First-principles data

crystal  space group  system  theory  remark  ω_max(Γ) [cm⁻¹]
ZrNbAs  I4/mmm  -  DFT-PBEsol  without LO-TO splitting  283
In5GaAs3Sb3  P3m1  -  DFT-r2SCAN  without LO-TO splitting  244
PbBrI  R-3m  +2% biaxial strain in the (0001) plane, other dimensions held  DFT (LDA)  without LO-TO splitting  133
Au2InSn3  P-4m2  -  MACE-MPA-0 (machine-learned potential)  without LO-TO splitting  132